Calculated properties

formula & space group & system & method & cell length a [Å] & cell parameter along the b axis [Å] & c-axis lattice parameter [Å] & volumetric mass density [g/cm³] & mean nearest-neighbor separation [Å] & shortest C–neighbor distance in the first coordination shell [Å] & experiment \\
\hline
post-aragonite CaCO3 & Pmmn & at 2 GPa & DFT (r2SCAN) & 4.935 & 4.857 & 4.287 & 3.235 & 1.517 & 1.281 & CaCO3 (hexagonal) at ambient pressure: density = 2.71 g/cm³ (single crystal) \\